Within DFT-HSE06, a Si dangling bond (backed by three Si, a centre of the Pb family) with added Cl near the interface of SiO2 on a Si(110) substrate (0.8 Å into the Si from interface 2) (remark: one site in one model; the site was built around H, so may be tight; a lower structure may be missing; not checked against measurements) is found to have a reaction energy ΔE for passivation with a reservoir of Cl2 molecules (Fermi level in the middle of the silicon band gap, negative when exothermic) of -1.60 eV and a ΔE_pass (from HCl, 1/2 H2 released, EF at Si midgap, negative if exothermic) of -0.62 eV.

An O atom (bonded to 3 In; 3.37 Å from the defect) at interstitial H (charge -1; as H on metal; nearest metals Zn at 1.6 Å, In at 1.9 Å, In at 2.3 Å, Zn at 3.0 Å and Zn at 3.5 Å) in In-Ga-Zn oxide (amorphous, 3:1:1 metal atomic ratio) was studied in HSE06 on r²SCAN geometries (remark: such values missed their lab check; a learned potential made the glass; usually not the lowest form at this charge), where its ¹⁷O C_Q equals 6.20 MHz.

a single yttrium atom on the (100) face of aluminum was studied in r²SCAN+rVV10, where its d(ad–Al), shortest, most stable site equals 2.91 angstrom, its had at the global-minimum site (zero at the clean surface's outermost atom) equals 2.00 angstrom and its unsigned Hirshfeld spin moment of the adatom in its ground-state adsorption site equals 0.00 μ_B.

the aq. reaction producing CdBr(OH)(H2O)2 + SeHBr from Br2 + Cd(OH)(SeH)(H2O)2 (undissociated molecules at 1 mol/L in pure water, no explicit solvent) was studied in ωB97M-V/C-PCM//B3LYP-D4 (remark: checked against only a few measurements), where its Gibbs free energy of reaction at 25 °C equals -106.1 kJ/mol.

Within rev-vdW-DF2, an ethylcyclopentadienyl adlayer on the mixed Al/Ru-terminated RuAl(110) surface (1.01 nm² cell) is found to have a Φ(θ = 3.9 nm⁻²) of 3.28 eV and a mean net charge per adsorbate from Bader analysis, coverage 3.9 per nm² of -0.99 e.

Within r²SCAN+rVV10, InMe3 on the adsorbate-free Ni(100) surface (coverage 1.04 per nm², intact) (remark: at best metastable, as a reacted form is lower in r2SCAN+rVV10) is found to have a shortest bond from adsorbate C to surface Ni of 2.39 angstrom, a largest Δr(C–H) upon adsorption of 0.023 angstrom and a largest Δr(In–C) upon adsorption of -0.015 angstrom.

the uncharged aqueous species [CoI2(H2O)4] (octahedral, quartet) was studied in B3LYP-D4/C-PCM with 12 explicit outer waters, where its d_avg(Co–I) equals 2.941 angstrom, its average cobalt–water bond length equals 2.111 angstrom, its count of donated hydrogen bonds to outer-sphere water equals 7 and its hydrogen-bond number NHB (donor: outer waters, acceptor: solute) equals 5.

Within rev-vdW-DF2, the surface reaction IrCl(CO)3_ads → IrCl(CO)2_ads + CO_ads on Ir(111) with a Zn precoverage of 15.5 × 10¹⁴ atoms/cm² (1.03 nm² cell) (remark: this method missed its lab check on clean surfaces' barriers; it may split as it lands; the barrier may be too high, as the path starts above the reactants' lowest state; the path may rise further; only an estimate, as no saddle converged; further bonds break past the saddle) is found to have a forward barrier Ea,fwd, referenced to the adsorbed reactant of 1.35 eV.

Within ωB97X-D3(BJ), the product complex of the gas-phase ligand exchange Ti(CH3)3I + Al(CH3)3 → Ti(CH3)4 + Al(CH3)2I (singlet) is found to have a Ti–I distance (bond broken in the reaction) of 2.85 angstrom, a MBO of the Ti–I bond that breaks in the reaction of 0.59, an Al–C distance (bond broken in the reaction) of 2.03 angstrom, a MBO of the Al–C bond that breaks in the reaction of 0.75, a r(Ti–C) for the bond made in the reaction of 2.47 angstrom and a bond order (Mayer) of the Ti–C bond formed on going from reactants to products of 0.43.

Within RPBE on rescaled r²SCAN geometries, the substitutional Cu-S pair (both on Mo sites) in molybdenum [#229] (108-site supercell, 2.36 Å apart, on lattice sites 2.73 Å apart, sharing no host neighbours) (remark: the same calculation in r2SCAN missed its lab check on indium's pairs in Cu and Ag; may not be converged with the k-mesh) is found to have a binding energy (positive for attraction) of -0.016 eV.

Within HISS, C_Si near the 4H-SiC(1-100)/SiO2 interface (0.3 Å into the amorphous SiO2 from interface 1, at a site bonded to 1 C + 3 O) (remark: one site in one model; involves a charge that breaks a bond of the interface's own; the same calculation in HSE06 missed its lab check) is found to have an effective Hubbard correlation energy U of the defect at charge 0 of 4.66 eV.

Within DD-r²SCAN, the (V_O–V_Hf) defect complex in monoclinic hafnium(IV) oxide [#14] (on the O site with 3 Hf neighbours at a mean 2.08 Å, net spin 2 μB at charge +2 and 1 μB at charge +1) is found to have a (1+/2+) defect level above the top of the valence band of 1.10 eV and a (1+/2+) defect level below the bottom of the conduction band of 5.48 eV.

Within DFT-r2SCAN, the (V_Al–Sc_Al) defect complex in wurtzite aluminium nitride (in its lowest form at each charge) (remark: not checked against measurements) is found to have a lowest principal value of the force dipole tensor at defect charge q = -3, Fermi level at the top of the valence band (positive when it dilates the crystal) of -14.6 eV, an intermediate principal value of the force dipole tensor (elastic dipole, positive for dilation of the crystal) in the -3 charge state, EF at the valence band top of 32.6 eV and a maximum principal elastic dipole, charge -3, EF − E_VBM = 0 (positive for expansion) of 35.1 eV.

Bi on As's site at the Ga core of the Lomer edge dislocation in GaAs [F-43m] (Burgers vector 1/2⟨110⟩, line along ⟨110⟩, glide plane (001), core structure: 5/7 ring, one defect per 16.0 Å of line) was studied in HSE06 on r²SCAN geometries (remark: not checked against measurements; the crystal between the cell's cores is strongly sheared), where its equilibrium charge state q at the dislocation core for EF = E_VBM + 47% of Eg equals 0.00 e and its stable q (bulk site, EF 47% of the way from VBM to CBM) equals 0.00 e.

a reaction intermediate of WH3(O)Cl + BH3 → WH4(O) + BH2Cl (ligand exchange, gas phase) (singlet, with both the old and the new bonds) was studied in ωB97X-D3(BJ), where its S_rel (298 K, 1 bar, separated reactants as zero) equals -152.9 J/(mol K), its tungsten–boron interatomic distance for the additional bond joining the reactants equals 2.36 angstrom, its W-B MBO (additional reactant–reactant bond) equals 0.31 and its q_Hirshfeld (first reactant fragment) equals 0.07 e.

A Cl atom (bonded to Al, and to Cu of the surface; one of 2 alike) of intact adsorbed AlMeCl2 on clean Cu(111) surface (coverage 1.14 per nm²) was studied in r²SCAN ΔSCF on r²SCAN+rVV10 geometries (remark: not checked against measurements), where its core-level Cl 2p3/2 binding-energy shift (relative to Cl bonded to Al in gaseous AlMeCl2, after adding the adsorbate-free surface's work function) equals -2.47 eV, its initial-state part of the Cl 2p3/2 shift (relative to Cl bonded to Al in gaseous AlMeCl2, after adding the adsorbate-free surface's work function) equals 0.43 eV and its final-state (screening) part of the Cl 2p3/2 shift (relative to Cl bonded to Al in gaseous AlMeCl2, after adding the adsorbate-free surface's work function) equals -2.90 eV.

Within r²SCAN+rVV10, a 2-atom Sn cluster on monolayer WS2 (lowest form found, unreacted with the surface) (remark: this method missed its lab check) is found to have an energy gain per atom on clustering of isolated adatoms (positive if clustering is favourable) of 0.82 eV, a detachment energy of one atom to an isolated adatom of 1.63 eV and a per-atom atomisation energy of the adsorbed cluster into gas-phase atoms, leaving the clean slab of 1.83 eV.

An O atom (bonded to 4 In; 3.28 Å from the defect) at an O vacancy (charge +2; the missing O was bonded to 4 In; nearest metals In at 2.1 Å, In at 2.3 Å, In at 2.5 Å, In at 2.6 Å and In at 3.3 Å) in amorphous In-Zn-O with In:Zn = 2:1 was studied in DFT-r2SCAN (remark: such values missed their lab check; a learned potential made the glass), where its ¹⁷O C_Q equals 2.21 MHz and its quadrupolar asymmetry parameter ηQ equals 0.45.

An O atom (neighbours Zn at 1.80 Å (which has 3 O), Ga at 1.89 Å (4 O), Zn at 1.99 Å (5 O), Zn at 2.16 Å (4 O); 3.59 Å from the defect) at an O vacancy (charge +2; the missing O was bonded to 1 Ga and 3 Zn; nearest metals Zn at 2.5 Å, Zn at 2.7 Å, Zn at 2.8 Å, Zn at 2.9 Å and Ga at 3.0 Å) in amorphous Ga-Zn oxide (Ga:Zn = 1:2) (1 eV broadening, energy scale calibrated to ZnO's measured peak) was studied in r²SCAN with a full core hole (remark: such values missed their lab check; a learned potential made the glass; includes a lasting rearrangement of the glass), where its O K-edge XANES onset energy at σ = 0.25 Mb equals 532.10 eV, its O K-edge XAS intensity-weighted average energy (IWAE, 528–548 eV) equals 538.93 eV, its oxygen K-edge absorption peak energy (1st of 2 peaks) equals 537.6 eV and its energy of the 2nd of 2 peaks in the O K-edge XANES equals 541.9 eV.

The reaction AsH3(g) + Cl* → AsH2* + HCl(g) (exchange with a surface group; the molecule's H atom bonds to the surface group's Cl atom, and the rest of the molecule stays on the surface) at a surface Al atom on AlAs(110) slab, otherwise clean (a neighbouring As bears H, 1.36 nm² cell) was studied in transition-state theory on RPBE//r²SCAN+rVV10 (remark: not checked against measurements; the barrier may be largely the molecule's release from another site; the products lie above the transition state; the saddle may be that of another motion), where its log10 of the pseudo-first-order rate constant (s⁻¹) for reaction of a free site with the gas at 1 Torr and 400 °C equals -7.8, its log10 of the pseudo-first-order rate constant (s⁻¹) for reaction of a free site with the gas at 1 Torr and 550 °C equals -5.8, its log10 of the pseudo-first-order rate constant (s⁻¹) for reaction of a free site with the gas at 1 Torr and 700 °C equals -4.5, its log10(k/s⁻¹) from the adsorbed state at 400 °C equals 0.4, its log10(k/s⁻¹) from the adsorbed state at 550 °C equals 2.7 and its log10(k/s⁻¹) from the adsorbed state at 700 °C equals 4.2.

The point defect Sn_N in TaTiN2 [#141] (an ordered alloy) was studied in DFT-r2SCAN (remark: not checked against measurements), where its dissolution energy of Sn with bulk Sn and N2 as reference states equals 10.67 eV.

Tc on Si's site in alpha-quartz SiO2 [P3221] (net spin 3 μB at charge -2 and 4 μB at charge -3, in a metastable form at charge -2) was studied in HISS (remark: an unsure charge correction; such values missed their lab check), where its 0 K emission peak width (FWHM) for capture of a VBM hole by the -3 charge state equals 0.62 eV.

Within PBEsol on HSE06 geometries, Si on Hf's site next to interstitial H in HfSiO4 [I41/amd] (charge +2, spin 1/2, about C1 symmetry) is found to have a total hydrogen spin population of 0.00 electrons, a total hafnium spin population of -0.01 electrons, a total oxygen spin population of 1.03 electrons and a total silicon spin population of -0.01 electrons.

Hf on La's site next to interstitial O in hexagonal La2O3 [P-3m1] (charge 0, spin 1/2, about Cs symmetry, nucleus: La with 8 O at 2.38 to 2.97 Å, 2.97 Å from the atom with the most spin, mean of 2 alike) was studied in DD-PBE0 on HSE06 geometries (remark: this charge is never the stable one), where its Voronoi atomic spin population ρ equals -0.008 electrons.